Calculations on rhombohedral ScAg2TlF6 (R-3) with DFT-r2SCAN yield a V/N of 16.9 Å^3/atom.

With r2SCAN+rVV10, we obtain for Y2ZnTe4 (Pnma) a V/N of 33.4 Å^3/atom.

Calculations on orthorhombic PdNiBeO4 (Imma) with r2SCAN+U yield a V/N of 9.3 Å^3/atom.

With r2SCAN+U, we obtain for rhombohedral AmMn3Ba4O12 (R-3m) a V/N of 13.9 Å^3/atom.